Computed values

Formula	Symmetry	Method	Result
MgVO3	P-1	r²SCAN+U	V_zz at the Mg nucleus -0.88 ×10²¹ V/m²; η_Q(Mg) 0.55; abs(C_Q) for Mg 4.21 MHz; highest ν_NQR(Mg) 1.20 MHz; V_zz at the V nucleus 3.79 ×10²¹ V/m²; η_Q(V) 0.54
Pt3Pd2Ca	P6/mmm	DFT (r2SCAN)	V_zz at the Pd nucleus -2.49 ×10²¹ V/m²